First-principles data

crystal & symmetry & system & functional & remark & result \\
\hline
Ti$_2$N$_2$S & Cmc2$_1$ & - & DFT-PBEsol & - & calculated band-gap energy 1.34 eV \\
In$_3$GaSe$_3$S & Pm & - & SevenNet-l3i5+D3(BJ) (machine-learned potential) & - & lowest zone-center optical phonon frequency (negative if imaginary) 31.67 1/cm \\
Fe2Ni4LiZnAl4 & Pm & - & DFT-PBE & - & mass density 6.124 g/cm³; nearest-neighbor distance averaged over all atoms 2.468 Å; lattice constant a 6.357 Å; unit-cell edge length b 2.914 Å; c 8.091 Å; β angle of the conventional unit cell 107.7 ° \\
Fe$_2$As(001) slab & P4/nmm & thickness t = 5.8 Å & DFT (LDA) & - & D(E) averaged from about 0.2 eV below to about 0.2 eV above E$_F$ 0.774 states/eV per atom; spin polarization near the Fermi level -25.59 %; largest local magnetic moment (spin contribution) 2.242 Bohr magnetons \\
NbMoB4 & Immm & - & rSCAN & doubtful: it includes the strain energy of another functional's geometry & excess enthalpy over a mechanical mixture of P6/mmm NbB$_2$ and P6/mmm MoB$_2$ 2.395 meV atom⁻¹ \\
YSc$_2$In$_2$N$_5$ & C2/m & - & MACE-MPA-0 (machine-learned potential) & without LO-TO splitting & highest Γ-point phonon frequency 538 1/cm \\
HfSiO$_4$(010) slab & Cmmm & thickness t = 13.1 Å & MS2 & - & calculated lowest direct band-gap energy E$_{dir}$ 1.808 eV \\
Zn3In2S6 & P3m1 & neutral Zn vacancy (site 3 of 3), 33-atom cell, from the pure elements & PBE+D3(BJ) & - & formation energy E$_f$ 2.36 eV \\
InB$_5$As$_6$ & Pm & - & DFT-PBEsol & - & lattice constant a 6.191 Å; unit-cell edge length b 3.479 Å; c 8.733 Å; mass density 5.460 g/cm³; nearest-neighbor distance averaged over all atoms 2.106 Å; mean In–neighbor distance (4 nearest neighbors) 2.461 Å \\
Pb$_5$SSe$_2$Te$_2$(11-20) slab & R3m & thickness t = 4.4 Å & PW91 & - & EA 3.22 eV \\
ordered Mg$_{0.8}$Zn$_{0.2}$O & C2/m & F$_{O}$ (next to 4 Mg and 2 Zn), 20% F doping & revPBE & - & calculated widest band gap in the vicinity of the Fermi level 1.880 eV; calculated E$_{LUMO}$ − E$_{HOMO}$ 0.000 eV \\
MgYRu & Cmcm & - & PET-OMAD-S (machine-learned potential) & doubtful: it relaxed to a cell whose proportions differ from the given one's by over 8% & ΔE$_f$ -0.08 eV per atom \\
CdCl2-type NiCl$_2$ & - & two-dimensional (2D) nanosheet, 3L & PBE+D2 & - & EA 5.49 eV \\
ordered CdTe$_{0.25}$Se$_{0.75}$ & Pm-3m & - & DFT-PBEsol & - & ΔE$_f$ -0.39 eV per atom \\
MnWSi$_2$(010) slab & Amm2 & thickness t = 4.5 Å & DFT-PBEsol & doubtful & work function φ 4.44 eV \\
LiMgH$_3$ & R3c & Li$_{Mg}$ (q = 0), 70 atoms/cell & DFT-PBE & - & calculated widest band gap in the vicinity of the Fermi level 3.914 eV; calculated E$_{LUMO}$ − E$_{HOMO}$ 0.000 eV \\
Mn$_3$Ge(0001) slab & P6$_3$/mmc & thickness t = 8.2 Å & DFT-PBEsol & doubtful & D(E) averaged from about 0.2 eV below to about 0.2 eV above E$_F$ 1.381 states/eV per atom \\
Bi$_5$Sb$_3$Te$_3$Se$_3$ & Cm & - & DFT-PBE & - & ΔE$_f$ -0.17 eV per atom \\
PtNiGe$_2$(010) slab & Pmc2$_1$ & thickness t = 17.9 Å & DFT-PBEsol & - & D(E) averaged from about 0.2 eV below to about 0.2 eV above E$_F$ 0.456 states/eV per atom \\
rutile TiO$_2$ & - & V$_{O}$ (q = 0), biaxially strained by -1% in the (001) plane, cell of 48 atoms & DFT-PBEsol & - & average outward breathing displacement of the defect's nearest neighbours 0.316 Å; maximum host-atom displacement 0.363 Å \\
zinc blende Si$_{0.5}$Ge$_{0.5}$ & - & V$_{Ge}$ (q = 0), 32 atoms/cell & DFT (LDA) & doubtful: the moment doesn't fit the electron count, so bands are partly filled on this k-mesh & total spin magnetic moment of the cell 0.658 Bohr magnetons; largest local magnetic moment (spin contribution) 0.103 Bohr magnetons \\
NiCuAl & P3m1 & (11-20) surface, 6.6 Å film & DFT-PBE & - & D(E) averaged from about 0.2 eV below to about 0.2 eV above E$_F$ 0.786 states/eV per atom \\
CaZrAl$_2$Pb$_2$ & I4mm & - & PET-MAD-S 1.6 (machine-learned potential) & - & ΔE$_f$ -0.27 eV per atom \\
CoNiSi$_4$(100) slab & P4/nmm & thickness t = 7.5 Å & DFT-PBEsol & - & E$_{surf}$ 1.74 J m⁻² \\